Simulation summary

compound	system	theory	remark	result
2H-AlN	O on the N site, q = +1	DFT-r2SCAN	-	on-site force constant of O (softest direction) 13.0 eV/Å²; on-site force constant of O (intermediate direction) 13.2 eV/Å²; on-site force constant of O (stiffest direction) 13.2 eV/Å²
beta-SiC	O on the C site, charge state +1, 1 unpaired electron	DFT-PBEsol	-	on-site force constant of O (in any direction) 6.6 eV/Å²
β-Si3N4	O on the N site, +1 charged defect at the 2c N site on the threefold rotation axis	DFT-r2SCAN	-	on-site force constant of O (softest direction) 10.3 eV/Å²; on-site force constant of O (intermediate direction) 21.8 eV/Å²; on-site force constant of O (stiffest direction) 21.8 eV/Å²
zinc-blende GeSi	interstitial O, ordered model, charge q = 0	DFT-HSE06	from a small supercell, whose images affect the defect strongly; rough, as an atom is too loosely held to be harmonic	on-site force constant of O (softest direction) 0.7 eV/Å²; on-site force constant of O (intermediate direction) 3.6 eV/Å²; on-site force constant of O (stiffest direction) 54.7 eV/Å²